DFT results

w-aluminium nitride, vacancy–Ga complex (V_Al–Ga_Al), overall spin moment 2 μB when the defect charge is -1, 1 μB when it is -2 by HSE06 (remark: the carrier changes its orbital on the way; such barriers missed their lab check, and real ones can be far lower) => non-radiative electron-capture barrier by Marcus theory, starting from charge state -1 2.35 eV, activation barrier for capture of a hole at charge -2, Marcus model 1.02 eV
4H-SiC [P63mc], interstitial C next to interstitial O, net spin 0 μB at charge +2 and 1 μB at charge +1 by DD-r²SCAN (remark: such barriers missed their lab check, and real ones can be far lower) => non-radiative electron-capture barrier by Marcus theory, starting from charge state +2 1.92 eV, classical thermal barrier for hole capture from the 1D configuration-coordinate model, starting charge state +1 0.34 eV, activation barrier for capture of a hole at charge +1, Marcus model 0.33 eV